Computed values

Calculations on PdMn3B2 (space group Fmm2, No. 42) with DFT (PBEsol) yield a magnetic moment of 0.70 μB/atom.
Calculations on ErMo5 (space group P4/mmm, No. 123) with DFT-LDA (remark: doubtful: the run may have ended in a false, metastable or unconverged electronic or spin state) yield a magnetic moment of 0.00 μB/atom.
Calculations on PtNi3O6 (space group R3, No. 146) (under biaxial strain of +2% in the (0001) plane) with HSE06 hybrid DFT yield a magnetic moment of 0.00 μB/atom.
With WC, we obtain for Nd2AuZnSi2 (space group P-6m2, No. 187) (pressure: 6 GPa) a magnetic moment of 1.22 μB/atom.
Calculations on Rh3NiGa2 (space group P-3m1, No. 164) (+2.25% shear, axes [0001] and [11-20]) with HISS yield a magnetic moment of 0.33 μB/atom.
With optB88-vdW, we obtain for WCoIr (space group Imm2, No. 44) a magnetic moment of 0.27 μB/atom.
With r2SCAN meta-GGA, we obtain for TaCo5 (space group Cmmm, No. 65) a magnetic moment of 1.07 μB/atom.
With r2SCAN meta-GGA, we obtain for MnW3V8 (space group P-4m2, No. 115) a magnetic moment of 0.20 μB/atom.